First-principles data

When Mo(s) formation from Mo(CO)6(g) and 6 N2O(g) with 6 CO2(g) and 6 N2(g) as by-products is calculated with ωB97M(2) with measured sublimation enthalpies (remark: the same calculation in ωB97M-V missed its lab check), the ΔH_r at 298 K is -19.71 eV.

We ran ωB97M-V with measured sublimation enthalpies on the reaction Ru(tmm)(CO)3(g) + 3 O2(g) → Ru(s) + 2 CO2(g) + 5 CO(g) + 3 H2(g) (tmm: trimethylenemethane) (remark: this method missed its lab check) and found that its ΔH_r at 298 K is -9.99 eV.

When the reaction Rh(C2H4)2Cp(g) + 5/4 chd(g) → Rh(s) + 25/12 C6H6(g) + 2 C2H4(g) + 5/4 H2(g) (chd: 1,3-cyclohexadiene) is calculated with CCSD(T) with measured sublimation enthalpies, the ΔH_r at 298 K is -0.74 eV.